Computed values

| compound | symmetry | functional | computed minimum vertical band gap in the presence of SOC [eV] |
|---|---|---|---|
| Zr2Pt2InBi | I-42d | r²SCAN | 0.88 |
| Pb3(AsO4)2 | P21/c | r²SCAN | 3.65 |
| LaScTeO6 | P-31c | r²SCAN | 4.29 |
| AgCuAl2Te4 | I-42m | r2SCAN+rVV10 | 0.86 |
| Ba3Bi2TeO9 | P-3c1 | r²SCAN | 1.91 |
| MgGaAlTe4 | I-4 | r2SCAN+rVV10 | 1.92 |
| MgSn(SO4)2 | C2/m | r²SCAN | 4.70 |
| BiGaSe3 | Ama2 | r2SCAN+rVV10 | 1.29 |